α-quartz silica, substitutional Ir impurity at the Si site by r²SCAN with HSE06 band edges (remark: a further charge may be stable; the carriers may be the host's own; a charge may not be stable) => highest stable charge 2 e
the gas-phase reaction V(NEt2)4 → VH(NEt2)3 + EtN=CHMe by transition-state theory on ωB97M-V//PBE0-D3(BJ) (remark: not checked against measurements) => log10 of the high-pressure rate constant in s⁻¹ (200 °C) -9.4, log10 of the high-pressure rate constant in s⁻¹ (300 °C) -5.5, log10 of the high-pressure rate constant in s⁻¹ (400 °C) -2.7
adsorbate-free amorphous HfO$_{2}$, etch step CF3I(g) → CF3 (on 1 Hf and 1 O) + I (on 1 Hf) (CF3I breaking its C-I bond), 1.19 nm^2 surface supercell by HSE06-D3(BJ)//r²SCAN+rVV10 (remark: not checked against measurements; one patch of a glass that a learned potential made) => adsorption energy before reaction (negative if bound) -0.98 eV, reaction energy (from the separated reactants to the product) -2.34 eV
a-InZnO (In:Zn = 5:1), O atom (bonded to 2 In and 1 Zn; to 3 In and 1 Zn without the defect; 3.12 Å from the defect) at an O vacancy holding one H (charge +1; as H on metal; the missing O was bonded to 1 In and 2 Zn; nearest metals In at 1.8 Å, Zn at 2.1 Å, Zn at 2.7 Å, In at 3.6 Å and In at 3.6 Å) by DFT-r2SCAN (remark: not checked against measurements; a learned potential made the glass; without the cell's charged background, about 0.2 eV higher per unit of positive charge; with the core hole its sign may differ) => initial-state O 1s binding-energy shift (relative to its element's mean in the defect-free film) -0.21 eV, initial-state O 1s binding-energy shift (relative to the same atom without the defect) -0.39 eV